Simulation summary

* substrate-free Hf<sub>0.5</sub>Zr<sub>0.5</sub>O<sub>2</sub> film with a thickness of 8 cation layers, cut parallel to the (101) plane of the polar Pca21 crystal, c as the polar axis, Hf layers alternating with Zr layers, each surface carrying 3 adsorbed HCl per 37 Å²: PBEsol on r2SCAN+rVV10 geometries (remark: not checked against measurements; includes the effect of the field from its faces' net charge; it may have no barrier to the lower form; only metastable) slab energy in excess of the bulk crystal and free HCl at 0 K, divided by the total area of both surfaces 0.017 J/m², total energy referenced to the bulk monoclinic (P21/c) crystal and isolated HCl molecules at T = 0 K 60.2 meV per cation
* substrate-free HfO<sub>2</sub> film with a thickness of 8 cation layers, cut parallel to the (111) plane of the polar Pca21 crystal, P ∥ c, 4 × (O → 2 F) per face, 45 Å² cell: PBEsol on r2SCAN+rVV10 geometries (remark: not checked against measurements; includes the effect of the field from its faces' net charge) area-normalized excess energy ΔE/2A (average of both faces, relative to the crystal and free HF and H<sub>2</sub>O at 0 K) -0.764 J/m², relative energy (references: monoclinic P21/c bulk, free HF and free H<sub>2</sub>O, 0 K) -73.8 meV per cation